Computed values

According to LDA, PbGeCTe in P3m1 has a volume per atom of 20.5 A^3/atom. According to PBE, ordered Al$_{0.75}$Sc$_{0.25}$N in P-43m (ε_[110] = +1.6%, uniaxial) has a volume per atom of 11.7 A^3/atom. According to PBE, ordered GaSb$_{0.5}$As$_{0.5}$ in P-4m2 (at the lattice parameters of In$_{2}$SbAs) has a ⟨d$_{NN}$⟩ of 2.751 angstrom and an average nearest-neighbor distance at the 4-coordinate Ga site of 2.778 angstrom. According to PBE+D3, ordered Ga$_{0.5}$Al$_{1.5}$O$_{3}$ in R3 (shear strain of +4.5% between the [1-100] and [11-20] directions) (remark: doubtful: it includes the strain energy of another functional's geometry) has an energy relative to the unstrained structure of 7.723 meV atom⁻¹. According to PBEsol, Ag2S in Cmce has an E$_{form}$ of 0.02 eV/atom. Experiment gives Ag2S (P21/c) a formation enthalpy of -32.6 kJ/mol. At the PBE level, ordered Zn$_{0.5}$Hg$_{0.5}$Se in P-4m2 shows a volume per atom of 27.0 A^3/atom. At the PBEsol level, ZnLa in Pm-3m shows a mean density of states in a window of roughly ±0.2 eV centred on E$_{F}$ of 1.000 states/eV per atom, a mean Fermi speed of 4.309 10⁵ m/s, a free-carrier plasma energy averaged over all directions of 5.067 eV and a bulk resistivity × MFP, directional mean of 10.76 10⁻¹⁶ Ω m². At the HSE06@PBE level, CdZnSn2O6 in R3 shows a theoretical lowest direct band-gap energy E$_{dir}$ of 3.011 eV. According to PBEsol, Ru$_{3}$NbZr$_{2}$Si$_{3}$ in Amm2 has a volume per atom of 15.2 A^3/atom. According to PBEsol, CrMoO$_{6}$ in Amm2 (+3.6% biaxial (001) strain at constant perpendicular cell length) (remark: doubtful) has a CBM effective mass of 1.17 m0. At the PBEsol level, a freestanding sheet of gallium(II) selenide (-0.8% in-plane biaxial strain) shows a lowest optical phonon frequency at Γ (imaginary shown as negative) of 53.35 cm⁻¹. At the r2SCAN level, soda ash in C2/m (remark: doubtful) shows a m$_{h}$* (harmonic average over directions) of 3.039 m0.